Crystal	Symmetry	Case	Theory	Remark	Result
cubic Y2O3	Ia-3	Hf on Y's site next to interstitial H, charge +1, spin 1/2, on the Y site with 6 O at a mean 2.28 Å, about C1 symmetry, nucleus: O with 4 Y at 2.26 to 2.33 Å and 1 H at 2.48 Å, 2.48 Å from the atom with the most spin	r²SCAN on HSE06 geometries	this charge is never the stable one; in a test radical the isotropic part was over 25% off the all-electron value	¹⁷O A_iso -16.2 MHz; axial component of the ¹⁷O hyperfine tensor, (A∥ − A_iso)/2 -10.1 MHz
α-aluminum(III) oxide	R-3c	substitutional silicon on the aluminum site neighboring substitutional silicon on the aluminum site, charge +1, spin 1/2, about C1 symmetry, nucleus: O with 1 Si at 1.73 Å and 3 Al at 1.89 to 2.10 Å, 1.73 Å from the atom with the most spin	DD-PBE0 on HSE06 geometries	this charge is never the stable one	¹⁷O A_iso -112 MHz; axial component of the ¹⁷O hyperfine tensor, (A∥ − A_iso)/2 -9.38 MHz; Voronoi spin population of the atom 0.063 electrons
quartz (silicon(IV) oxide)	P3₂21	substitutional sulfur on the oxygen site neighboring substitutional tin on the silicon site, charge -1, spin 1/2, about C1 symmetry, nucleus: O with 2 Si at 1.61 Å, 3.33 Å from the atom with the most spin	r²SCAN on HSE06 geometries	in a test radical the isotropic part was over 25% off the all-electron value	¹⁷O A_iso -21.7 MHz; axial component of the ¹⁷O hyperfine tensor, (A∥ − A_iso)/2 -2.00 MHz
HfO2	Pca21	N on O's site next to N on O's site, charge +3, spin 1/2, on the O site with 3 Hf at a mean 2.10 Å and the O site with 4 Hf at a mean 2.18 Å, about C1 symmetry, nucleus: O with 3 Hf at 1.96 to 2.12 Å, 3.06 Å from the atom with the most spin	PBEsol on HSE06 geometries	the electron may be partly the host's own	¹⁷O A_iso -0.87 MHz; axial component of the ¹⁷O hyperfine tensor, (A∥ − A_iso)/2 -4.60 MHz; Voronoi spin population of the atom 0.031 electrons
monoclinic zirconium(IV) oxide	P2₁/c	substitutional carbon on the oxygen site neighboring substitutional hafnium on the zirconium site, charge +3, spin 1/2, on the O site with 3 Zr at a mean 2.09 Å, about C1 symmetry, nucleus: O with 1 C at 1.39 Å and 3 Zr at 2.21 to 2.63 Å, 1.39 Å from the atom with the most spin	PBEsol on HSE06 geometries	-	¹⁷O A_iso -4.76 MHz; axial component of the ¹⁷O hyperfine tensor, (A∥ − A_iso)/2 -14.4 MHz; eQV_zz/h at the ¹⁷O nucleus -7.18 MHz; Voronoi spin population of the atom 0.098 electrons
argutite (germanium(IV) oxide)	-	substitutional technetium on the germanium site, charge -1, spin 1, about D2h symmetry, nucleus: O with 2 Ge at 1.83 to 1.85 Å and 1 Tc at 2.01 Å, 2.01 Å from the atom with the most spin, mean of 4 alike	DD-PBE0 on HSE06 geometries	-	¹⁷O A_iso -0.37 MHz; axial component of the ¹⁷O hyperfine tensor, (A∥ − A_iso)/2 -4.07 MHz; eQV_zz/h at the ¹⁷O nucleus 6.55 MHz; Voronoi spin population of the atom 0.052 electrons
hafnium(IV) silicate (HfSiO₄)	I4₁/amd	silicon-on-hafnium antisite defect neighboring an oxygen vacancy defect, charge -1, spin 1/2, about C1 symmetry, nucleus: O with 2 Si at 1.65 to 1.75 Å and 1 Hf at 2.35 Å, 1.75 Å from the atom with the most spin	DD-PBE0 on HSE06 geometries	-	¹⁷O A_iso -76.8 MHz; axial component of the ¹⁷O hyperfine tensor, (A∥ − A_iso)/2 -7.95 MHz; eQV_zz/h at the ¹⁷O nucleus -5.04 MHz; Voronoi spin population of the atom 0.051 electrons
zircon (ZrSiO₄)	-	oxygen vacancy defect neighboring hydrogen in an interstitial position, charge -2, spin 1/2, about C1 symmetry, nucleus: O with 1 Si at 1.72 Å and 2 Zr at 2.11 to 2.23 Å, 3.81 Å from the atom with the most spin	DD-PBE0 on HSE06 geometries	-	¹⁷O A_iso -16.3 MHz; axial component of the ¹⁷O hyperfine tensor, (A∥ − A_iso)/2 -1.80 MHz; Voronoi spin population of the atom 0.013 electrons
ordered Hf₀.₅Zr₀.₅O₂	Pc	substitutional strontium on the hafnium site neighboring substitutional tantalum on the hafnium site, polar orthorhombic phase, Hf and Zr in alternate (001) planes, charge 0, spin 1/2, about C1 symmetry, nucleus: O with 1 Hf at 2.08 Å, 1 O at 2.08 Å, 1 Zr at 2.10 Å and 1 Sr at 2.33 Å, with the most spin	r²SCAN on HSE06 geometries	this charge is never the stable one; in a test radical the isotropic part was over 25% off the all-electron value	¹⁷O A_iso -85.2 MHz; axial component of the ¹⁷O hyperfine tensor, (A∥ − A_iso)/2 -91.0 MHz
rocksalt magnesium monoxide	-	substitutional sodium on the magnesium site, charge 0, spin 1/2, about Cs symmetry, nucleus: O with 6 Mg at 2.09 to 2.13 Å, 2.9 Å from the atom with the most spin, mean of 2 alike	PBEsol on HSE06 geometries	HSE06, which gave the structure, may spread the hole too far; its structure isn't quite that of the measured centre	¹⁷O A_iso -0.88 MHz; axial component of the ¹⁷O hyperfine tensor, (A∥ − A_iso)/2 -5.50 MHz; eQV_zz/h at the ¹⁷O nucleus -0.59 MHz; Voronoi spin population of the atom 0.035 electrons
bixbyite diindium trioxide	-	substitutional ruthenium on the indium site, charge +1, spin 1, on the In site with 6 O at a mean 2.18 Å, about Ci symmetry, nucleus: O with 1 Ru at 1.97 Å and 3 In at 2.22 to 2.30 Å, 1.97 Å from the atom with the most spin, mean of 2 alike	DD-PBE0 on HSE06 geometries	-	¹⁷O A_iso -2.66 MHz; axial component of the ¹⁷O hyperfine tensor, (A∥ − A_iso)/2 4.65 MHz; eQV_zz/h at the ¹⁷O nucleus -3.02 MHz; Voronoi spin population of the atom 0.103 electrons
hexagonal La2O3	P-3m1	interstitial O next to interstitial O, charge -1, spin 1/2, about C1 symmetry, nucleus: O with 1 O at 1.44 Å and 4 La at 2.47 to 3.11 Å, part of the defect, 5.64 Å from the atom with the most spin	r²SCAN on HSE06 geometries	this charge is never the stable one; in a test radical the isotropic part was over 25% off the all-electron value	¹⁷O A_iso 0.02 MHz; axial component of the ¹⁷O hyperfine tensor, (A∥ − A_iso)/2 -0.23 MHz
wurtzite ZnO	P63mc	Tc on Zn's site, charge +1, spin 2, about Cs symmetry, nucleus: O with 3 Zn at 1.95 to 2.03 Å and 1 Tc at 2.05 Å, 2.05 Å from the atom with the most spin, mean of 2 alike	DD-PBE0 on HSE06 geometries	-	¹⁷O A_iso -8.51 MHz; axial component of the ¹⁷O hyperfine tensor, (A∥ − A_iso)/2 1.18 MHz; eQV_zz/h at the ¹⁷O nucleus 0.91 MHz; Voronoi spin population of the atom 0.154 electrons
beta-gallium sesquioxide	-	substitutional iron on the gallium site neighboring substitutional lithium on the gallium site, charge +1, spin 3, on the Ga site with 4 O at a mean 1.84 Å and the Ga site with 6 O at a mean 2.00 Å, about C1 symmetry, nucleus: O with 3 Ga at 1.85 to 2.01 Å, 5.79 Å from the atom with the most spin	DD-PBE0 on HSE06 geometries	-	¹⁷O A_iso -6.59 MHz; axial component of the ¹⁷O hyperfine tensor, (A∥ − A_iso)/2 -4.35 MHz; eQV_zz/h at the ¹⁷O nucleus 3.05 MHz; Voronoi spin population of the atom 0.147 electrons